Calculated properties

Within HSE12, CsGeTlCl₆ in P312, No. 149 is found to have a theoretical lowest direct band-gap energy E_dir of 2.986 eV. Sr₂CdO₂Br₂ in C2/m, No. 12 was studied in DFT-r2SCAN, where its theoretical lowest direct band-gap energy E_dir equals 3.902 eV.